r2SCAN gives hexagonal CaPdPb (P-62m) a density of 8.39 g cm⁻³, an energy relative to the most stable decomposition products of 7 meV per atom, a cohesive energy E_c of 3.69 eV per atom and an electronic density of states at the Fermi level N(E_F) of 0.44 per eV per atom. PBE0 gives orthorhombic CsNb2HO5 (Pna21) a net magnetic moment μ of 0.00 Bohr magnetons per atom. r2SCAN gives rhombohedral LaGe3 (R-3m) an average volume per atom of 22.0 Å^3/atom. r²SCAN+rVV10 predicts that Mg2Pd (I4/mmm) has a density of 4.89 g cm⁻³, an energy relative to the most stable decomposition products of 12 meV per atom, a cohesive energy E_c of 3.18 eV per atom and an electronic density of states at the Fermi level N(E_F) of 0.33 per eV per atom. PBEsol gives tetragonal Ti3Fe4Si (P4/mmm) a phonon contribution to the resistivity at T = 300 K along the best-conducting axis of 15.08 μΩ cm, a maximum-to-minimum directional resistivity ratio of 1.24, a ρ_ph(77 K) from Ziman's resistivity formula of 1.03 μΩ cm, a phonon-limited TCR at 300 K of 0.428 % per K, an electron momentum relaxation time at 300 K (Drude model) of 115.8 fs and a PBEsol plasma energy of 1.62 eV. r²SCAN+rVV10 predicts that CaAl2As2 (P63/mmc) has an average volume per atom of 23.0 Å^3/atom. Boltzmann equation in PET-MAD, on a structure that the potential relaxed and DFT didn't predicts that K2NaAlP2 (Ibam) (temperature: 300) has a wave-like tunneling fraction of κ_L at 300 K from the Boltzmann transport equation with a machine learning potential of 5 %, a 4-phonon scattering normalised by total scattering for heat-transporting modes at 300 K (phonon Boltzmann equation, MLFF) of 9 % and a Λ_50 at 300 K (phonon BTE, MLIP) of 21.6 nm. r²SCAN+rVV10 gives HgZnSiTe4 (I-4) (remark: without LO-TO splitting) a maximum zone-center phonon frequency (no LO-TO splitting) of 375 cm⁻¹. r2SCAN gives LaIr2Si2 (I4/mmm) a density of 10.88 g cm⁻³ and an electronic density of states at the Fermi level N(E_F) of 0.31 per eV per atom. PBEsol gives chalcopyrite CaGeN2 an average volume per atom of 13.0 Å^3/atom. PBEsol gives tetragonal Ta2O5 (I-4) a net magnetic moment μ of 0.00 Bohr magnetons per atom. r2SCAN predicts that tetragonal CsSr2Nb3O10 (P4/mmm) has an enthalpy of formation of -3.07 eV per atom. r²SCAN+rVV10 predicts that hexagonal Pb2BiCl (P63/mmc) has a net magnetic moment μ of 0.00 Bohr magnetons per atom. phonons alone in PBEsol, at 300 K gives tetragonal HfSiSe (P4/nmm) an electron mean free path λ (300 K) of 23.1 nm. r2SCAN predicts that rhombohedral Li5Mg3Pd5Ge5 (R3m) has an enthalpy of formation of -0.51 eV per atom. r2SCAN predicts that orthorhombic YF3 (Cmcm) has a density of 5.24 g cm⁻³, an energy relative to the most stable decomposition products of 67 meV per atom and a cohesive energy E_c of 6.11 eV per atom. Measurements on YF3 (Pnma) find a cohesive energy of 6.14 eV per atom (heats of formation). Measurements on YF3 (orthorhombic YF3 type, Pnma) find a density of 5.069 g/cm³ (X-ray density, X-ray diffraction).